{"formula": "barium titanium fluoride BaTiF6", "sg": "R-3m", "case": "+1.2% uniaxial strain parallel to [11-20]", "xc": "DFT-PBEsol", "elastic strain energy [meV/atom]": 0.433, "uniaxial stress (tension positive) [GPa]": 0.806}
{"formula": "Mn2Fe2HfZrSi4", "sg": "C222", "xc": "DFT-HSE06", "volume [Å³/atom]": 14.9}
{"formula": "Tl2Al2SeTe3", "sg": "P3m1", "xc": "rVV10", "polycrystalline shear modulus in the Voigt-Reuss-Hill approximation [GPa]": 11.62, "E_VRH [GPa]": 30.05, "elastic stiffness coefficient c11 [GPa]": 48.58, "elastic stiffness coefficient c12 [GPa]": 18.11, "elastic stiffness coefficient c13 [GPa]": 12.98, "elastic stiffness coefficient c33 [GPa]": 35.93}
{"formula": "CaBrF", "sg": "F-43m", "xc": "DFT-PBEsol", "static k value": 43.0}
{"formula": "rock salt SnTe", "case": "+1% (111) biaxial strain", "xc": "DFT (LDA)", "elastic strain energy [meV/atom]": 1.441, "mean in-plane stress (negative in compression) [GPa]": 0.750}
{"formula": "delta-AuSn", "sg": "P63/mmc", "case": "+1% uniaxial strain parallel to [1-100]", "xc": "SevenNet-l3i5 (machine-learned potential)", "frequency of the lowest Γ-point optical mode (negative values denote imaginary frequencies) [cm⁻¹]": 36.97}
{"formula": "calcium rhodium platinum oxide CaRhPtO6", "sg": "P312", "xc": "optB88-vdW", "net magnetization [μB per atom]": 0.32}
{"formula": "intermetallic RuCuGa2", "sg": "P4/mmm", "case": "at the lattice parameters of RuIrGa2", "xc": "HSEsol+SOC", "density of states within about 0.2 eV of the Fermi energy [states/eV per atom]": 0.322, "average electron speed at the Fermi level [10⁵ m/s]": 7.693}
{"formula": "HfSnO4", "sg": "Cmmm", "case": "at 6 GPa", "xc": "PET-MAD-S 1.6 (machine-learned potential)", "remark": "without LO-TO splitting", "highest optical phonon frequency at Γ [cm⁻¹]": 811}
{"formula": "Nb10FeRe", "sg": "I4/mmm", "xc": "DFT-PBEsol", "volume [Å³/atom]": 16.6}
{"formula": "intermetallic LaCu2In3", "sg": "P6/mmm", "xc": "HSEsol", "remark": "without LO-TO splitting", "highest optical phonon frequency at Γ [cm⁻¹]": 221}
{"formula": "BaZnOSe", "sg": "P3m1", "case": "at the lattice parameters of BaZnOTe", "xc": "HISS+SOC", "frequency of the lowest Γ-point optical mode (negative values denote imaginary frequencies) [cm⁻¹]": 65.71}
{"formula": "BeS", "sg": "P42/mnm", "xc": "DFT-PBEsol", "elastic stiffness coefficient c33 [GPa]": 193.9, "elastic stiffness coefficient c44 [GPa]": 53.71, "polycrystalline Poisson's ratio ν (Hill average)": 0.282, "longitudinal acoustic velocity (polycrystalline average) [km s⁻¹]": 8.069, "aggregate shear-wave velocity VS [km s⁻¹]": 4.445, "Debye characteristic temperature from elastic data [K]": 600.0}
{"formula": "Zn6Te5S", "sg": "Cm", "xc": "HSE06+D3(BJ)", "E_f [eV atom⁻¹]": -0.48}
{"formula": "MgTaPt6", "sg": "Cmmm", "xc": "PET-MAD-S 1.6 (machine-learned potential)", "bulk modulus B [GPa]": 194}
{"formula": "Al4GeHfO10", "sg": "Amm2", "case": "under 2.5 GPa pressure", "xc": "PBEsol0+SOC", "calculated direct band gap [eV]": 6.849}
{"formula": "Mg3CdSTe3", "sg": "R3m", "xc": "r2SCAN+D3(BJ)-ATM", "E_f [eV atom⁻¹]": -1.03}
{"formula": "KHBr2", "sg": "P63/mmc", "xc": "r2SCAN+D3(BJ)", "volume [Å³/atom]": 35.3}
{"formula": "KNaTeBr6", "sg": "P312", "xc": "DFT-r2SCAN", "frequency of the lowest Γ-point optical mode (negative values denote imaginary frequencies) [cm⁻¹]": 10.14, "average high-frequency dielectric constant": 3.347, "static refractive index n(0) averaged over directions": 1.829, "birefringence (ne − no)": -0.067}
{"formula": "chalcostibite CuSbS2", "case": "-1% uniaxial strain parallel to [001]", "xc": "DFT-PBEsol", "elastic strain energy [meV/atom]": 0.449, "uniaxial stress (tension positive) [GPa]": -0.725}
{"formula": "intermetallic IrCo7", "sg": "Fm-3m", "xc": "DFT-r2SCAN", "density ρ [g/cm^3]": 10.91, "avg. NN distance rNN [angstrom]": 2.534, "unit-cell parameter a [angstrom]": 7.168, "average nearest-neighbor distance at the 12-coordinate Co site [angstrom]": 2.534}
{"formula": "Pt2S2SeTe", "sg": "P3m1", "xc": "DFT (LDA)", "remark": "doubtful: it relaxed to a cell whose proportions differ from the given one's by over 8%", "volume [Å³/atom]": 19.1}
{"formula": "barium iron sulfide Ba3Fe2S6", "sg": "I4/mmm", "xc": "PET-OMat-S (machine-learned potential)", "remark": "not the ground state", "frequency of the lowest Γ-point optical mode (negative values denote imaginary frequencies) [cm⁻¹]": 38.03}
{"formula": "Sc2AsS", "sg": "R-3m", "xc": "MACE-MPA-0 (machine-learned potential)", "polycrystalline shear modulus in the Voigt-Reuss-Hill approximation [GPa]": 61.29, "E_VRH [GPa]": 148.1, "elastic stiffness coefficient c11 [GPa]": 162.3, "elastic stiffness coefficient c12 [GPa]": 42.63, "elastic stiffness coefficient c13 [GPa]": 52.24, "elastic stiffness coefficient c33 [GPa]": 142.4}
{"formula": "ordered Mg0.5Zn0.5Se", "sg": "P-4m2", "case": "under 6 GPa pressure", "xc": "DFT-r2SCAN", "average κL at 300 K [W/m-K]": 11.82, "in-plane (⊥ c) lattice thermal conductivity at 300 K [W/m-K]": 12.85, "lattice thermal conductivity κL along c at 300 K [W/m-K]": 9.745, "mean κ_lat of the monoisotopic crystal at T = 300 K [W/m-K]": 12.33}
{"formula": "SrPb4Se2S3", "sg": "Immm", "xc": "HISS", "calculated direct band gap [eV]": 1.585}
{"formula": "InAl4As2Sb3", "sg": "Cm", "case": "+2% uniaxial strain parallel to [010]", "xc": "DFT-PBEsol", "frequency of the lowest Γ-point optical mode (negative values denote imaginary frequencies) [cm⁻¹]": 41.46}
{"formula": "intermetallic ScZrFeCo", "sg": "P4mm", "xc": "AM05", "calculated band-gap energy [eV]": 0.00}
{"formula": "intermetallic CuGaSn", "sg": "F-43m", "xc": "DFT (LDA)", "calculated band-gap energy [eV]": 0.00}
{"formula": "InAl2B2As5", "sg": "R3m", "case": "+3.38% shear strain between [11-20] and [0001]", "xc": "r2SCAN+D3(BJ)", "elastic strain energy [meV/atom]": 2.962, "τ [GPa]": 1.406}
{"formula": "chalcopyrite AgInS2", "sg": "I-42d", "case": "applied [100]–[001] shear of +4.5%", "xc": "optB88-vdW", "elastic strain energy [meV/atom]": 2.886, "τ [GPa]": 0.812}
{"formula": "In5Al3Sb8", "sg": "Cm", "xc": "DFT-PBEsol", "remark": "doubtful: the gap is so narrow that the bands may be inverted", "orientationally averaged effective hole mass (harmonic average) [m_0]": 0.052}